Simulation summary

- calcium copper magnesium sulfide (Ca7Cu16MgS16) [P-3m1, trigonal], (01-12) surface: r2SCAN meta-GGA surface energy 0.5 J/m2
- gamma-Y2Si2O7(010) [P2_1/c, monoclinic]: r2SCAN meta-GGA surface energy 1.2 J/m2